Computed values

Task: estimate the rev-vdW-DF2 result for solid Au2(C10H17N2)2 (C10H17N2 has SMILES CC1(C)CC2CC(C)(C)[N-]C2=N1) (orthorhombic molecular crystal in Pbca with 4 formula units in the unit cell).
Answer: mean bond length ⟨d(Au–N)⟩ 2.024 Å, mean bridged Au-Au distance 2.875 Å, minimum intermolecular C–H distance 2.78 Å, closest intermolecular H···H contact 2.24 Å, minimum intermolecular N–H distance 2.74 Å and minimum intermolecular Au–C distance 3.79 Å